optB86b-vdW on r²SCAN geometries predicts that Ga on Ti's site in TiSi2 (space group Cmcm) (remark: not checked against measurements) has a solution energy (against bulk Ga and bulk Ti) of 4.51 eV.
r²SCAN + transition-state theory with a kT/h prefactor predicts that an intact Ga–O bond close to the Al₂O₃/In₀.₅Ga₀.₅As(110) interface (0.0 Å into the amorphous Al2O3 from interface 1, the upper (110) face of In0.5Ga0.5As against Al2O3, total charge 0, reaction: Ga-O + H2 → Ga-H + H-O) (remark: one path at one site in one model; not checked against measurements) has a log10 of the zero-point-corrected forward rate per second (at 125 °C) of 5.3 and a log10 of the zero-point-corrected forward rate per second (at 400 °C) of 8.7.
DD-r²SCAN predicts that Mg on Si's site next to Si on C's site in 4H-SiC (space group P63mc) (in its lowest form at each charge) (remark: not checked against measurements) has a lowest principal value of the elastic dipole (positive if it expands the crystal) (charge +3, Fermi level at the valence band top) of 6.6 eV, a middle principal value of the elastic dipole (positive if it expands the crystal) (charge +3, Fermi level at the valence band top) of 10.6 eV and a highest principal value of the elastic dipole (positive if it expands the crystal) (charge +3, Fermi level at the valence band top) of 29.0 eV.
r²SCAN with a full core hole gives an O atom (neighbours Zn at 1.96 Å (which has 4 O), Zn at 2.14 Å (4 O), In at 2.14 Å (6 O), In at 2.21 Å (3 O); 2.95 Å from the defect) at an O vacancy (charge 0; the missing O was bonded to 2 In and 1 Zn; nearest metals In at 1.6 Å, In at 1.9 Å, Zn at 3.4 Å, Zn at 3.4 Å and Zn at 3.5 Å) in low-density amorphous InGaZnO₄ (5.53 g/cm³) (1 eV broadening, energy scale calibrated to ZnO's measured peak) (remark: such values missed their lab check; a learned potential made the glass) an onset of the O K-edge absorption (where the cross-section reaches 0.25 Mb) of 531.69 eV, a centroid of the O K-edge absorption (over 528 to 548 eV) of 538.03 eV and a peak energy of the O K-edge absorption (the only peak) of 533.7 eV.
DFT-r2SCAN predicts that Ge at the Mo/β-Si₃N₄ coincidence phase boundary, (110) plane of Mo against (0001) plane of β-Si₃N₄ (substituting on the most compressed Mo site, one solute atom per 1.05 nm², matched at 15:2 surface cells, rotated by 19.5°, Si3N4 strained by 3.6% and 1.5%) (remark: not checked against measurements; an idealized interface, with no sites tried inside the Si3N4) has a segregation energy from a substitutional site in bulk Mo (negative if bound) of 0.83 eV.
PBE0-D3(BJ) on r²SCAN+rVV10 geometries predicts that one CO2 molecule in non-crystalline GeS₂ (at one cell's lowest site, centred 3.4 Å from the nearest atom of the undisturbed glass, closest contact O to S 3.19 Å) (remark: not checked against measurements; a learned potential made the glass) has a solution energy (from the free gas, negative if bound) of -0.37 eV.
optB86b-vdW on r²SCAN geometries gives Re on a lattice site in Zr (space group P6₃/mmc, #194) (remark: not checked against measurements) a solution energy (against bulk Re) of 0.79 eV.
r²SCAN+rVV10 gives the etch step CCl4(g) → CCl3 (on 2 Al) + Cl (on 1 Al), where the CCl3 is held only through its Cl, with no bond from its C to the surface (CCl4 breaking its C-Cl bond) on pristine AlN(101̄0) (0.93 nm² cell) (remark: so low a frequency is only rough) a lower bound on the transition state's imaginary frequency of 160 cm-1.
r²SCAN on r²SCAN+rVV10 geometries gives an O atom (in C2CoNO3; bonded to C; O-C 1.17 Å) of reacted Co(CO)3(NO) (split into C2CoNO3 (on Ir) and CO (on Ir)) on adsorbate-free Ir(111) (coverage 0.98 per nm²) (remark: other products may be lower) a Bader charge of O (ground state) of -1.11 e, a Bader charge of O (with the core hole, counting its charge) of -0.73 e and an adsorbate's gain of Bader electrons with the core hole (which overstates the charge transfer) of 0.88.
ωB97M-V//r²SCAN+rVV10 predicts that the etch step HCl(g) → Cl (on 1 Ti) + H (on 1 O), with the surface's Ti-F formed (HCl splitting its H-Cl bond, starting over Ti and O) on fluorinated anatase TiO₂(001) with 4.7 terminal F per nm² (1.28 nm² cell) (remark: not checked against measurements) has an activation barrier (from the adsorbed state) of 0.25 eV, a transition-state energy (relative to the separated reactants) of 0.03 eV, a reverse barrier of 0.65 eV and an overall barrier (largest rise from any state to a later one) of 0.25 eV.
DFT-r2SCAN gives an O atom (bonded to 4 In; 3.20 Å from the defect) at an O vacancy holding two H (charge +2; as one H on metal and a hydroxyl; the missing O was bonded to 4 In; nearest metals In at 2.2 Å, In at 2.2 Å, In at 2.2 Å, In at 2.7 Å and In at 3.8 Å) in amorphous In-Ga oxide (In:Ga = 3:1) (remark: not checked against measurements; a learned potential made the glass; without the cell's charged background, about 0.2 eV higher per unit of positive charge; with the core hole its sign may differ) an initial-state O 1s binding-energy shift (relative to its element's mean in the defect-free film) of 0.04 eV and an initial-state O 1s binding-energy shift (relative to the same atom without the defect) of 0.30 eV.
PBEsol on r²SCAN geometries predicts that Li on Zr's site in ZrSi2 (space group Cmcm) (rich limits set by the pure elements or spontaneous vacancies, ignoring other compounds) (remark: not checked against measurements) has a solution energy (Zr-rich, Li from bulk Li) of 2.50 eV and a solution energy (Si-rich, Li from bulk Li) of 0.22 eV.
ωB97X-D3(BJ) predicts that the reactant complex of the gas-phase ligand exchange NbH3Cp2 + Zn(C2H5)2 → NbH2(C2H5)Cp2 + ZnH(C2H5) (singlet) has a Zn-H distance (bond that the reaction forms) of 1.95 Å and a Zn-H Mayer bond order (bond that the reaction forms) of 0.18.
DFT-HSE06 gives substitutional Mn on the Zr site in monoclinic ZrO₂ (charge +1, spin 2, about C1 symmetry, nucleus: O with 1 Mn at 1.83 Å and 2 Zr at 2.13 to 2.20 Å, 1.83 Å from the atom with the most spin) a net p spin on the atom (in its PAW sphere) of 0.072 electrons.
r²SCAN+rVV10//rev-vdW-DF2 predicts that HI* dissociation into H* and I* on Cl-precovered, Si-terminated tetragonal WSi₂(112) (4.8 Cl/nm²) (1.24 nm² cell) (remark: the same calculation in rev-vdW-DF2 missed its lab check on clean surfaces' barriers; the surface itself rearranges; the layer rearranges into a higher form than its reference, and a lower one may exist) has a reverse activation barrier from the separately adsorbed products of 1.48 eV.
RPBE//rev-vdW-DF2 gives adsorbed N₂H₄ on chd-precovered (1.2 nm⁻²) Ru(101̄5) (1.69 nm² cell, chd: 1,3-cyclohexadiene) (remark: the same calculation in rev-vdW-DF2 missed its lab check on clean surfaces) an adsorption energy (negative if bound) of -0.82 eV.